Computed values

Task: estimate the LDA (VWN) result for ordered Sc0.5Ga0.5N (R-3m) (remark: doubtful: it includes the strain energy of another functional's geometry).
Answer: relative energy vs. P4/mmm ordering -65.97 meV atom⁻¹

Q: What does revPBE+D3(BJ) give for ordered LiBr0.5Cl0.5 (Imma) (remark: doubtful: it includes the strain energy of another functional's geometry)?
A: The relative energy vs. P4/mmm ordering is -2.945 meV atom⁻¹.

Task: estimate the PBE result for ordered MgS0.25Se0.25Te0.5 (I4/mmm).
Answer: relative energy vs. P4/mmm ordering -38.27 meV atom⁻¹

Task: estimate the MACE-MPA-0 (machine-learned potential) result for Al2MnNi3 (I4/mmm) (I4/mmm ordered phase, 56% dissimilar pairs).
Answer: relative energy vs. P4/mmm ordering -24.61 meV atom⁻¹

Task: estimate the LDA result for IrNi (Fd-3m) (remark: doubtful: it includes the strain energy of another functional's geometry).
Answer: relative energy vs. P4/mmm ordering 21.70 meV atom⁻¹

Q: What does r2SCAN give for Sn3PbSeS3 (Pm-3m)?
A: The relative energy vs. P4/mmm ordering is -7.736 meV atom⁻¹.

Task: estimate the PBEsol result for SeTe (Imma) (remark: doubtful).
Answer: relative energy vs. P4/mmm ordering 11.91 meV atom⁻¹

Q: What does PBE give for ordered Sc0.5Al0.5N (Fd-3m) (remark: doubtful: it includes the strain energy of another functional's geometry)?
A: The relative energy vs. P4/mmm ordering is -101.9 meV atom⁻¹.

Task: estimate the PBEsol result for ordered PbS0.75Se0.25 (Imma).
Answer: relative energy vs. P4/mmm ordering -0.714 meV atom⁻¹

Task: estimate the PBE result for PbS2Sn (Fd-3m).
Answer: relative energy vs. P4/mmm ordering -1.208 meV atom⁻¹

Task: estimate the LDA result for ordered Zr0.25Ti0.75N (I4/mmm) (remark: doubtful: it includes the strain energy of another functional's geometry).
Answer: relative energy vs. P4/mmm ordering 5.504 meV atom⁻¹

Q: What does PBEsol give for YScN2 (R-3m)?
A: The relative energy vs. P4/mmm ordering is -35.85 meV atom⁻¹.

Task: estimate the rigid-ion Morse (force field) result for ordered Mg0.75Zn0.25O (Imma).
Answer: relative energy vs. P4/mmm ordering -0.316 meV atom⁻¹

Q: What does MS2 give for Rb4HCl3 (I4/mmm) (remark: doubtful: it includes the strain energy of another functional's geometry)?
A: The relative energy vs. P4/mmm ordering is 0.123 meV atom⁻¹.

Q: What does r²SCAN+D4 give for calcium magnesium oxide (CaMgO2) (Fd-3m) (remark: doubtful: it includes the strain energy of another functional's geometry)?
A: The relative energy vs. P4/mmm ordering is -86.43 meV atom⁻¹.

Task: estimate the LDA result for ordered Mg0.5Hg0.5Te (Fd-3m) (remark: doubtful: it includes the strain energy of another functional's geometry).
Answer: relative energy vs. P4/mmm ordering 63.56 meV atom⁻¹